Calculated properties

antimony-doped germanium (Fd-3m) with a substitutional dopant concentration of 8.1×10²⁰ cm⁻³ (1.85 at.%), periodic array of neutral dopants, at the undoped r2SCAN lattice, no spin-orbit coupling, conduction band edge taken at L / HSE06 on r²SCAN geometries (remark: this method missed its lab check; the sampled k-points may miss some valleys) / optical band gap widening (undoped host, same electron concentration, jellium background) 0.474 eV / electron effective mass from the plasma frequency (undoped host in jellium, same n) 0.175 m_0 / unscreened plasma energy Ep of the undoped host with an equal conduction-electron density on a uniform positive background 2.53 eV